Simulation summary

compound & space group & theory & DOS within ~0.2 eV of E$_{F}$ [states/eV per atom] \\
\hline
Ta2Co2Ag & P4/mbm & r²SCAN+rVV10 & 0.682 \\
monoclinic Al6 Cu1 Ru2 & C2/m, monoclinic & vdW-DF-cx & 0.212 \\